Simulation summary

HISS run on V_O–N pair near the monoclinic HfO2(001)/amorphous SiO2 heterointerface, 0.5 Å into the monoclinic HfO2 from interface 2 (remark: one site in one model; the same calculation in HSE06 missed its lab check) finished: E(0/-1) − Ev, m-HfO2 = 2.81 eV